r²SCAN-L run on Ag4AlGa3Te8 (P1) (remark: doubtful: it includes the strain energy of another functional's geometry) finished: ΔH_mix relative to AgGaTe₂ (P21/c) and AgAlTe₂ (P21/c) = 0.545 meV per atom